Ni2Ga2Al [P-3m1, trigonal], (11-20) facet, 4.0 Å slab; TASK; work function: 4.48 eV
LaPt2Ga [P6_3/mmc, hexagonal]; HSE (remark: doubtful: it includes the strain energy of another functional's geometry); energy of formation: -1.15 eV/atom
Ca5MnSe6 [C2/m, monoclinic], neutral manganese self-interstitial (Mn_i), 36-atom supercell; r2SCAN+rVV10 (remark: doubtful: the moment doesn't fit the electron count, so bands are partly filled on this k-mesh); net spin moment of the cell: 18.21 μB; largest spin moment on one atom: 4.583 μB
W4SnS10 [Cm, monoclinic], isolated sheet, 1 monolayer; r2SCAN+rVV10 (remark: doubtful: it includes the strain energy of another functional's geometry); energy of formation: -0.69 eV/atom